- tetragonal Al3Mn2Ni (P4/mmm, tetragonal): PBEsol B_0 151 GPa
- orthorhombic BaBiInS5Sr (Cmc2_1, orthorhombic): PBEsol B_0 46 GPa
- Y3InO (Pm-3m): r²SCAN B_0 87 GPa
- trigonal Ge5S4Se2Sn (P-3m1, trigonal): PBEsol B_0 68 GPa